First-principles data

Mg2TcO4 (magnesium technetium oxide) (Imma, #74) / r²SCAN / total magnetic moment per atom: 0.43 μB/atom
Bi2SeS2 (R3m, #160) / r2SCAN+D4 / total magnetic moment per atom: 0.00 μB/atom